Simulation summary

| Compound | System | Method | Remark | Shortest Ag-Al distance from the solute [Å] | Shortest Ag-Ru distance from the solute [Å] | Bader charge of the Ag solute [e] | Hirshfeld magnetic moment of the Ag solute [μB] | Voronoi volume of the Ag solute [Å³] |
|---|---|---|---|---|---|---|---|---|
| Ag substituting for Al at the Σ3 (112)[1-10] symmetric tilt grain boundary in RuAl with the CsCl structure | most favorable segregation site, 1 solute per 0.87 nm² | DFT-r2SCAN | a lower, rearranged form isn't counted; the host has moments that may be an artifact | 2.55 | 2.63 | -0.39 | 0.00 | 14.3 |